Relaxed structures from a DFT study of an In dangling bond (backed by two As and one O) near the interface of Al2O3 on In-terminated InAs(001)

They can include metastable forms and reference structures, such as a clean host or a free molecule. Learned potentials proposed many of the starting structures, and made any amorphous part.

A reaction's end (Al62As40H3In48O104, charge +1), relaxed in HSE06:
257
Lattice="12.2171 0 0 0 12.2171 0 -0.1269 -0.2775 28.9809" pbc="T T T"
In 3.333 5.473 0.047
O 10.339 10.197 0.149
In 2.705 0.211 0.32
In 6.409 8.789 0.46
In 6.195 3.019 0.641
In 9.038 6.242 0.737
In 12.1 9.108 0.697
In 9.279 12.02 0.684
As 1.425 4.222 1.46
As 4.541 7.364 1.629
As 4.434 1.508 1.863
As 1.585 10.654 1.897
As 10.811 1.446 1.959
As 7.488 10.642 1.966
As 7.582 4.612 2.153
As 10.718 7.503 2.203
In 2.905 3.037 3.345
In 0.147 5.804 3.296
In 3.118 8.978 3.263
In 9.19 2.992 3.438
In 5.94 12.168 3.425
In 5.94 6.078 3.516
In 9.08 9.123 3.491
In 0.063 12.116 3.499
As 1.563 7.471 4.814
As 7.591 1.428 4.874
As 4.442 4.478 4.949
As 10.755 4.464 4.93
As 4.52 10.528 4.9
As 1.534 1.47 4.97
As 7.55 7.576 4.965
As 10.671 10.61 4.956
In 6.05 2.947 6.41
In 9.134 6 6.384
In -0.014 8.978 6.374
In 3.026 12.086 6.434
In 12.179 2.922 6.502
In 2.992 6.025 6.504
In 6.065 9.089 6.5
In 9.095 12.123 6.452
As 4.554 1.396 7.949
As 7.592 4.48 7.91
As 10.648 7.495 7.933
As 1.472 10.553 7.904
As 10.611 1.421 7.981
As 1.465 4.468 8.001
As 4.565 7.528 7.995
As 7.585 10.612 8.008
In 12.146 12.063 9.436
In 6.06 -0.08 9.546
In 3.003 2.911 9.471
In 9.075 2.962 9.482
In 12.097 5.935 9.512
In 6.079 5.96 9.504
In 9.111 9.017 9.467
In 3.041 9.101 9.451
As 1.512 7.494 10.851
As 1.431 1.392 10.973
As 4.548 4.389 10.999
As 7.605 7.486 11.018
As 4.5 10.627 11.041
As 10.637 10.556 10.964
As 7.573 1.479 11.053
As 10.581 4.408 11.088
In 2.963 5.955 12.396
In 0.036 9.009 12.36
In 9.119 -0.11 12.477
In 6.034 9.02 12.494
In 2.97 -0.024 12.562
In 12.107 2.818 12.577
In 9.109 5.997 12.628
In 6.021 2.926 12.656
As 4.383 7.522 13.899
As 10.838 7.515 13.903
As 7.502 10.665 13.926
As 1.443 4.439 13.968
As 1.418 10.58 13.965
As 10.656 1.233 14.19
As 4.463 1.403 14.218
As 7.469 4.54 14.202
In 9.211 9.162 15.153
In 8.766 2.586 15.379
In 3.169 3.285 15.533
In -0.003 5.944 15.526
In 2.936 9.153 15.512
In 5.706 6.009 15.607
H 8.24 7.72 15.637
In 12.008 11.664 15.709
In 5.89 11.878 15.701
O 7.198 1.324 16.003
O 4.735 10.087 16.112
O 10.986 9.913 16.264
O 3.997 5.014 16.494
O 10.86 5.138 16.73
O 6.375 7.536 16.901
O 1.375 6.699 16.991
O 3.754 7.702 17.127
O 1.16 0.064 17.222
Al 5.153 8.752 17.195
O 8.283 9.815 17.249
O 2.369 2.605 17.34
O 8.922 2.661 17.422
O 1.731 9.62 17.473
Al 3.02 6.095 17.571
O 9.727 7.731 17.595
Al 7.94 8.078 17.561
Al 9.782 5.954 17.745
Al 7.249 1.345 17.769
O 11.447 1.783 17.798
Al 10.733 9.188 17.846
O 5.998 0.062 17.921
Al 0.911 1.673 17.932
O 8.143 5.332 17.853
Al 1.33 8.065 18.125
O 8.649 0.453 18.44
Al 1.837 11.136 18.378
Al 8.655 10.947 18.518
Al 8.2 3.765 18.573
O 5.676 9.607 18.597
Al 9.969 1.747 18.707
O 6.71 2.775 18.731
O 10.412 10.651 18.799
O 11.993 8.448 18.91
O 3.405 11.462 18.922
Al 2.916 3.128 18.959
O 2.601 4.866 18.95
Al 5.081 11.224 18.969
O 2.419 7.344 19.31
O 7.54 7.718 19.287
O 5.5 5.116 19.427
O 10.043 5.903 19.483
O 1.58 2.121 19.596
O 9.191 3.035 19.861
Al 6.376 6.496 19.855
O 8.016 10.222 19.944
O 0.762 11.524 19.871
Al 5.773 3.529 20.033
O 4.212 2.627 20.078
Al 11.17 11.509 20.142
Al 6.555 9.149 20.17
O 10.593 0.931 20.305
Al 1.94 5.692 20.419
O 0.232 6.178 20.354
O 5.263 7.805 20.358
O 11.534 3.386 20.471
Al 11.134 5.033 20.53
Al 3.555 7.898 20.539
Al 11.627 7.815 20.559
O 5.525 10.782 20.744
Al 9.071 6.603 20.833
Al 0.816 2.79 21.037
O 9.882 8.154 20.961
O 7.467 6.043 21.192
O 2.963 9.395 21.248
Al 1.512 -0.069 21.402
Al 10.076 2.387 21.356
Al 8.911 9.729 21.409
O 3.093 6.502 21.505
O 10.586 10.535 21.513
O 3.268 0.074 21.616
Al 4.206 1.632 21.628
O 6.665 3.56 21.569
O 1.694 4.226 21.577
O 5.899 1.061 21.653
O 10.108 5.506 21.866
O 7.334 8.808 21.909
Al 4.066 10.652 21.886
O 0.275 8.272 21.976
O 0.811 1.389 22.098
Al 6.575 11.709 22.225
O 8.746 1.673 22.348
O 8.257 11.152 22.34
Al 1.648 9.328 22.528
O 0.827 10.923 22.453
Al 7.042 2.146 22.596
Al 7.065 5.112 22.648
O 3.811 2.683 22.923
O 10.97 2.963 22.914
O 5.269 5.147 23.005
Al 4.029 6.394 22.968
Al 11.402 10.765 23.08
O 5.336 10.891 23.145
O 4.811 7.904 23.22
Al 8.956 0.19 23.425
Al 1.484 4.574 23.356
O 0.109 5.606 23.441
Al 6.524 8.18 23.356
O 10.828 0.21 23.502
O 8.427 4.343 23.513
Al 12.051 1.687 23.634
Al 10.434 4.958 23.572
O 2.98 10.371 23.609
O 7.136 0.554 23.777
Al -0.024 7.445 23.762
Al 4.773 3.704 23.906
O 7.219 6.621 23.866
O 1.726 8.226 23.878
O 2.828 5.571 24.045
O 6.317 2.812 24.173
O 10.443 6.755 24.249
O 11.453 9.393 24.178
O 1.06 3.123 24.267
Al 4.25 11.274 24.425
O 4.477 0.64 25.045
O 6.633 9.067 24.974
O 8.92 11.354 24.956
Al 8.332 3.589 25.092
Al 2.638 9.168 25.08
O 0.612 0.874 25.234
Al 6.476 1.251 25.319
O 10.075 4.11 25.298
O 4.458 4.475 25.547
Al 7.198 6.262 25.584
Al 7.517 10.455 25.592
Al 3.399 5.943 25.729
O 0.246 7.521 25.713
O 3.535 7.747 25.79
O 4.218 10.121 25.765
O 8.173 1.991 25.896
Al 1.31 2.424 25.856
Al 11.921 9.288 25.901
Al 10.536 6.897 25.975
O 1.401 10.132 26.022
O 7.186 4.541 26.114
Al 5.198 8.421 26.118
O 6.446 11.715 26.223
O 8.761 6.641 26.352
O 5.813 6.826 26.431
Al 0.678 11.771 26.43
O 11.368 10.926 26.451
Al 9.713 11.32 26.529
Al 4.087 1.332 26.617
O 5.627 2.182 26.709
O 2.755 2.325 26.727
Al 5.615 3.962 26.759
Al 10.924 4.025 26.816
O 10.563 8.437 26.889
O 0.175 3.092 27.002
O 8.48 10.096 27.038
O 2.294 5.682 27.093
O 11.407 5.701 27.068
Al 5.112 10.943 27.096
H 8.72 6.161 27.208
Al 0.751 6.617 27.191
Al 8.733 1.865 27.609
O 4.038 -0.08 27.739
O 9.593 0.331 27.724
O 5.549 9.361 27.679
O 10.034 3.008 27.942
O 0.96 0.353 28.012
Al 9.286 8.899 28.026
H 9.074 5.16 28.203
O 5.025 4.233 28.398
O 0.903 7.679 28.503
In 11.947 2.075 28.803
O 8.155 7.805 28.829
O 7.585 1.627 28.87

A reaction's end (Al62As40H3In48O104, charge +1), relaxed in HSE06:
257
Lattice="12.2171 0 0 0 12.2171 0 -0.1269 -0.2775 28.9809" pbc="T T T"
In 3.297 5.478 0.017
O 10.142 10 0.014
In 2.698 0.178 0.313
In 6.117 2.962 0.53
In 6.293 8.794 0.492
In 11.976 9.085 0.461
In 9.259 11.834 0.622
In 8.854 6.389 1.069
As 1.412 4.2 1.447
As 4.466 7.333 1.646
As 1.484 10.586 1.785
As 10.749 1.337 1.89
As 4.412 1.485 1.859
As 7.437 10.609 1.992
As 7.507 4.501 2.133
As 10.785 7.552 2.219
In 3.02 8.967 3.223
In 2.882 3.012 3.336
In 0.134 5.762 3.291
In 9.19 2.907 3.396
In 0.049 12.075 3.444
In 5.915 12.156 3.436
In 5.897 6.047 3.506
In 9.066 9.131 3.509
As 1.531 7.442 4.815
As 1.503 1.43 4.939
As 7.569 1.41 4.877
As 4.417 4.448 4.949
As 10.719 4.42 4.893
As 7.53 7.542 4.94
As 4.462 10.5 4.864
As 10.667 10.606 4.96
In 6.032 2.928 6.415
In 9.113 5.966 6.368
In 12.179 8.952 6.377
In 2.999 12.062 6.421
In 12.158 2.893 6.475
In 2.975 6.009 6.502
In 6.028 9.067 6.463
In 9.078 12.108 6.455
As 4.53 1.371 7.939
As 7.577 4.46 7.909
As 10.623 7.464 7.923
As 1.452 10.531 7.901
As 10.597 1.406 7.977
As 1.443 4.441 7.982
As 4.552 7.511 7.986
As 7.556 10.582 7.983
In 3.03 9.086 9.448
In 12.133 12.047 9.435
In 2.986 2.893 9.463
In 9.064 2.946 9.484
In 6.068 5.948 9.503
In 12.085 5.913 9.504
In 9.089 8.997 9.454
In 6.045 12.115 9.534
As 1.502 7.475 10.844
As 1.419 1.376 10.972
As 7.56 1.457 11.044
As 4.535 4.373 10.99
As 7.593 7.473 11.019
As 10.62 10.536 10.954
As 4.49 10.611 11.039
As 10.573 4.393 11.087
In 2.961 5.946 12.396
In 0.029 8.996 12.353
In 6.029 9.013 12.499
In 9.111 12.091 12.475
In 2.963 -0.037 12.563
In 12.101 2.807 12.58
In 6.013 2.913 12.649
In 9.104 5.987 12.629
As 4.384 7.509 13.903
As 10.833 7.507 13.902
As 7.497 10.658 13.934
As 1.442 4.429 13.966
As 1.416 10.562 13.964
As 10.65 1.218 14.186
As 4.457 1.395 14.216
As 7.463 4.527 14.197
In 9.206 9.151 15.161
In 8.761 2.575 15.376
In 3.174 3.285 15.535
In 0.004 5.943 15.524
In 2.941 9.144 15.52
In 5.718 6.007 15.62
H 8.236 7.709 15.631
In 12.011 11.655 15.711
In 5.884 11.878 15.71
O 7.191 1.321 16.008
O 4.74 10.083 16.117
O 10.983 9.909 16.265
O 4.002 5.015 16.494
O 10.883 5.131 16.74
O 6.385 7.536 16.914
O 1.383 6.707 16.983
O 3.766 7.702 17.129
O 1.164 0.065 17.22
Al 5.163 8.754 17.207
O 2.379 2.606 17.342
O 8.298 9.8 17.269
O 8.92 2.653 17.418
O 1.734 9.621 17.471
Al 3.025 6.099 17.57
O 9.732 7.721 17.594
Al 7.946 8.064 17.586
Al 9.791 5.944 17.741
Al 7.25 1.345 17.776
O 11.451 1.784 17.795
O 8.152 5.324 17.825
Al 10.724 9.188 17.85
O 5.998 0.062 17.929
Al 0.916 1.675 17.93
Al 1.325 8.068 18.125
O 8.65 0.451 18.444
Al 1.841 11.137 18.378
Al 8.658 10.945 18.531
Al 8.202 3.766 18.567
O 5.692 9.612 18.607
Al 9.972 1.746 18.706
O 6.713 2.776 18.739
O 10.415 10.652 18.806
O 2.608 4.872 18.947
O 11.99 8.451 18.91
O 3.409 11.46 18.92
Al 2.923 3.132 18.963
Al 5.086 11.225 18.982
O 2.419 7.353 19.307
O 7.555 7.704 19.314
O 5.523 5.119 19.439
O 10.026 5.896 19.483
O 1.583 2.126 19.592
O 9.194 3.034 19.856
Al 6.372 6.503 19.898
O 0.768 11.526 19.871
O 8.019 10.223 19.958
O 4.218 2.64 20.09
Al 5.788 3.534 20.051
Al 11.176 11.51 20.149
Al 6.558 9.156 20.193
O 10.602 0.934 20.303
O 0.229 6.181 20.343
Al 1.938 5.697 20.413
O 5.261 7.817 20.358
O 11.533 3.395 20.469
Al 11.128 5.042 20.534
Al 3.552 7.91 20.541
Al 11.629 7.819 20.562
Al 9.063 6.621 20.829
O 5.53 10.788 20.757
Al 0.814 2.794 21.03
O 9.887 8.166 20.958
O 7.463 6.078 21.245
O 2.968 9.411 21.247
Al 1.525 -0.064 21.4
Al 10.083 2.391 21.354
Al 8.914 9.736 21.426
O 3.091 6.508 21.497
O 10.591 10.541 21.524
O 3.28 0.089 21.619
Al 4.218 1.646 21.64
O 6.68 3.581 21.586
O 1.7 4.226 21.569
O 5.915 1.085 21.659
O 10.112 5.533 21.869
O 7.342 8.811 21.933
Al 4.072 10.659 21.911
O 0.285 8.272 21.974
O 0.822 1.395 22.093
Al 6.584 11.733 22.23
O 8.758 1.677 22.347
O 8.26 11.165 22.352
Al 1.649 9.332 22.516
O 0.837 10.929 22.453
Al 7.064 2.171 22.605
Al 7.082 5.149 22.706
O 3.841 2.696 22.943
O 10.979 2.964 22.911
O 5.28 5.174 22.998
Al 4.029 6.407 22.959
Al 11.414 10.767 23.087
O 4.82 7.913 23.184
O 5.346 10.934 23.16
Al 1.483 4.575 23.345
Al 8.97 0.202 23.437
O 0.112 5.61 23.424
Al 6.531 8.161 23.38
O 10.843 0.213 23.503
O 8.458 4.354 23.509
Al 12.06 1.689 23.627
Al 10.425 4.972 23.574
O 3.001 10.396 23.606
O 7.147 0.585 23.79
Al -0.001 7.433 23.78
Al 4.797 3.738 23.91
O 1.764 8.233 23.859
O 2.829 5.57 24.03
O 7.236 6.632 23.97
O 6.356 2.866 24.196
O 11.483 9.381 24.175
O 1.06 3.13 24.266
O 10.452 6.741 24.286
Al 4.257 11.311 24.437
O 6.583 9.091 24.966
O 8.932 11.355 24.955
O 4.503 0.678 25.064
Al 8.318 3.625 25.099
Al 2.672 9.177 25.064
O 0.641 0.873 25.219
Al 6.494 1.283 25.335
O 10.065 4.136 25.308
O 4.497 4.534 25.54
Al 7.498 10.475 25.539
Al 3.383 5.953 25.708
O 0.328 7.496 25.69
Al 7.331 6.412 25.75
O 3.57 7.75 25.777
O 4.216 10.155 25.776
O 8.176 2.018 25.901
Al 1.316 2.426 25.851
Al 11.984 9.273 25.887
Al 10.485 6.905 26.013
O 1.433 10.135 26.018
O 7.265 4.634 26.162
Al 5.211 8.44 26.156
O 6.465 11.741 26.232
O 11.39 10.916 26.435
Al 0.687 11.773 26.415
O 5.87 6.886 26.544
O 8.777 7.043 26.542
Al 9.711 11.2 26.542
Al 4.103 1.391 26.623
O 5.641 2.256 26.718
O 2.761 2.373 26.724
Al 10.927 4.008 26.805
Al 5.664 4.059 26.753
O 10.734 8.439 26.937
O 8.451 9.964 26.931
O 0.16 3.063 26.997
O 2.286 5.656 27.064
O 11.379 5.69 27.084
Al 5.115 10.986 27.098
Al 0.741 6.588 27.172
Al 8.735 1.822 27.603
O 4.055 -0.024 27.746
O 9.531 0.247 27.704
O 5.515 9.409 27.713
Al 9.121 8.566 27.768
O 10.008 3.016 27.946
H 8.828 5.508 27.905
O 0.969 0.355 27.998
H 8.978 4.849 28.27
O 5.019 4.272 28.387
O 0.937 7.567 28.548
O 7.565 1.63 28.845
In 11.96 2.067 28.819
O 8.019 7.721 28.95
